## Pb2YCl7 (Cmc21, No. 36)
r2SCAN+rVV10 results
magnetic moment: 0.00 μB per atom

## Na2BaSb2 (I4/mmm, No. 139)
r2SCAN+rVV10 results
magnetic moment: 0.00 μB per atom

## CaFeMo2O8 (I-4)
r2SCAN results
magnetic moment: 0.00 μB per atom

## Li3Lu4AuO8 (Pm)
HSE06 results
magnetic moment: 0.00 μB per atom

## strontium niobium oxynitride (SrNbO2N) (I212121, No. 24)
r2SCANh results
magnetic moment: 0.00 μB per atom

## NaLi4AuO4 (C2/m)
r2SCAN results
magnetic moment: 0.00 μB per atom

## Sr3Fe2W2O12 (R3, No. 146)
r2SCAN+U results
magnetic moment: 0.00 μB per atom

## Li2ScCu2Al (P4mm)
PBE results
magnetic moment: 0.00 μB per atom